First-principles data

| Formula | Symmetry | Case | Method | Remark | Result |
|---|---|---|---|---|---|
| baddeleyite-type hafnium oxide | - | vacancy-Mg pair (VO–MgHf), charge -1, spin 1/2, on the O site with 3 Hf at a mean 2.08 Å, about C1 symmetry, nucleus: O with 2 Hf at 1.98 to 2.07 Å and 1 Mg at 2.03 Å, 3.94 Å from the atom with the most spin | PBEsol on HSE06 geometries | - | isotropic ¹⁷O hyperfine coupling a -9.02 MHz; axial ¹⁷O hyperfine coupling b (A∥ = a + 2b) -0.89 MHz; quadrupole coupling eQVzz/h of ¹⁷O 0.61 MHz; net spin on the atom (in its Voronoi cell) 0.020 electrons |
| low quartz (silica) | - | F-F pair (F_{i}–F_{i}), charge -1, spin 1/2, about C1 symmetry, nucleus: O with 2 Si at 1.63 to 1.75 Å, 2.25 Å from the atom with the most spin | DD-PBE0 on HSE06 geometries | this charge is never the stable one; HSE06, which gave the structure, may spread the hole too far | isotropic ¹⁷O hyperfine coupling a -54.5 MHz; axial ¹⁷O hyperfine coupling b (A∥ = a + 2b) -51.5 MHz; quadrupole coupling eQVzz/h of ¹⁷O 5.41 MHz; net spin on the atom (in its Voronoi cell) 0.303 electrons |
| wurtzite ZnO | P63mc | Se on O's site, charge +1, spin 1/2, about C1 symmetry, nucleus: O with 4 Zn at 1.92 to 2.00 Å, 3.28 Å from the atom with the most spin | HSE | rough, as it's sensitive to the k-mesh | isotropic ¹⁷O hyperfine coupling a -5.79 MHz; axial ¹⁷O hyperfine coupling b (A∥ = a + 2b) -6.70 MHz |
| baddeleyite (zirconia) | - | N on the O site (NO), charge +2, spin 1/2, on the O site with 3 Zr at a mean 2.09 Å, about C1 symmetry, nucleus: O with 1 N at 1.38 Å and 3 Zr at 2.29 to 2.30 Å, 1.38 Å from the atom with the most spin | PBEsol on HSE06 geometries | - | isotropic ¹⁷O hyperfine coupling a -6.27 MHz; axial ¹⁷O hyperfine coupling b (A∥ = a + 2b) -24.1 MHz; quadrupole coupling eQVzz/h of ¹⁷O -10.5 MHz; net spin on the atom (in its Voronoi cell) 0.142 electrons |
| InGaZnO4 | P2/m | Zn on In's site, Ga and Zn ordered in rows, charge 0, spin 1/2, on the In site with 6 O at a mean 2.19 Å, about C2h symmetry, nucleus: O with 2 Ga at 1.90 Å and 1 Zn at 2.00 Å, 3.01 Å from the atom with the most spin, mean of 4 alike | HSE | - | isotropic ¹⁷O hyperfine coupling a -1.10 MHz; axial ¹⁷O hyperfine coupling b (A∥ = a + 2b) -2.35 MHz; quadrupole coupling eQVzz/h of ¹⁷O 5.17 MHz; field-gradient asymmetry η 0.38; net spin on the atom (in its Voronoi cell) 0.012 electrons; net p spin on the atom (in its PAW sphere) 0.012 electrons |
| β-Ga2O3 | C2/m | vacancy of O, charge +1, spin 1/2, on the O site with 3 Ga at a mean 1.91 Å, about Cs symmetry, nucleus: O with 3 Ga at 1.85 to 1.90 Å, 3.47 Å from the atom with the most spin, mean of 2 alike | HSE | this charge is never the stable one | isotropic ¹⁷O hyperfine coupling a -17.3 MHz; axial ¹⁷O hyperfine coupling b (A∥ = a + 2b) -2.13 MHz; quadrupole coupling eQVzz/h of ¹⁷O 7.02 MHz; field-gradient asymmetry η 0.20; net spin on the atom (in its Voronoi cell) 0.019 electrons; net s spin on the atom (in its PAW sphere) 0.002 electrons |
| corundum (alumina) | - | P on the Al site (PAl), charge -3, spin 1/2, about C1 symmetry, nucleus: O with 4 Al at 1.83 to 2.00 Å, 2.82 Å from the atom with the most spin | HSE | this charge is never the stable one | isotropic ¹⁷O hyperfine coupling a -55.6 MHz; axial ¹⁷O hyperfine coupling b (A∥ = a + 2b) -6.35 MHz; quadrupole coupling eQVzz/h of ¹⁷O 2.18 MHz; field-gradient asymmetry η 0.15; net spin on the atom (in its Voronoi cell) 0.061 electrons; net s spin on the atom (in its PAW sphere) 0.006 electrons |
| anatase titanium dioxide | - | Mg on the Ti site (MgTi), charge -1, spin 1/2, about C2v symmetry, nucleus: O with 2 Ti at 2.07 Å and 1 Mg at 2.18 Å, with the most spin | DD-PBE0 on HSE06 geometries | this charge is never the stable one | isotropic ¹⁷O hyperfine coupling a -41.8 MHz; axial ¹⁷O hyperfine coupling b (A∥ = a + 2b) -126 MHz; quadrupole coupling eQVzz/h of ¹⁷O -14.2 MHz; net spin on the atom (in its Voronoi cell) 0.859 electrons |